Simulation summary

| formula | symmetry | functional | avg. NN distance at the Sc site (4 neighbors) [Å] |
|---|---|---|---|
| Ag2Sc2Te3Se | Pc, #7 | HSE06 | 2.740 |
| In2ScAl5N8 | Cm, #8 | r2SCAN | 2.065 |